crystal, theory, "shortest W-Si distance (adsorbate W, surface Si) [Å]", shortest W(adsorbate)–W(surface) bond length [Å], "shortest C-Si distance (adsorbate C, surface Si) [Å]", longest C–C bond in the adsorbed species [Å], largest W-C bond length inside the adsorbate [Å]
W(cyclo[CCHCHCHCHCH])(C6H6) adsorbed on Si-terminated tetragonal WSi2(112), rev-vdW-DF2, 2.49, 3.16, 2.08, 1.48, 2.57